Within r2SCAN, SrMg$_2$ZnSn (space group I4mm) is found to have a unscreened plasma energy of free electrons of 4.27 eV, a lowest plasmon of 11.46 eV, a plasmonic quality −ε1/ε2 at 633 nm of 0.30, a sunlight absorbed by an opaque piece of 45 %, a daylight through a 10 nm film of 26 % and a width of hyperbolic range of 0.00 eV.
Within r2SCAN, CsYMnSe$_3$ (space group Cmcm) is found to have a Neel temperature of 96 K, a mean field temperature of 221 K, a Curie Weiss temperature of -279 K, a magnon bandwidth of 27 meV, a fastest magnon speed of 17 km/s and a slowest magnon speed of 0.16 km/s.